GGA-PBEsol gives orthorhombic SrSnO3 (Pnma) a CBM effective mass of 0.40 m₀.